DFT results

Formula	Symmetry	Case	Functional	Remark	Hole mass (harmonic mean over directions) [m_e]
TiCl2	R3m	sheet, 4 layers	r²SCAN+rVV10	-	0.601
AlGaS3	Cmc2_1	2D sheet, thickness of 2 layers	rVV10	-	1.735
HfSSe	C2/m	2D sheet, 1L nanosheet	r²SCAN+D3(BJ)	-	0.208
PdN2O6	P2_1/c	2D sheet, 1L nanosheet	rVV10	-	3.421
Sn4HfS9Se	Cm	-	rVV10	doubtful	0.488
Ge2ZrF8	C2/m	-	r²SCAN+rVV10	doubtful	1.640
KS	P-62m	-	r²SCAN	-	1.901
ordered ZnSe0.2Te0.8	Cm	-	BEEF-vdW	-	0.208
In4Ca2SrO9	R32	-	r²SCAN	doubtful	1.903
ordered Cd0.25Zn0.75S0.5Te0.5	P3m1	-	LDA	doubtful: the gap is so narrow that the bands may be inverted	0.153
Rb2PdBr4Cl2	I4/mmm	-	r²SCAN	doubtful	1.063
BaSbSe2F	P2_1/c	2D sheet, 1L nanosheet	r²SCAN+D3(BJ)	doubtful	2.596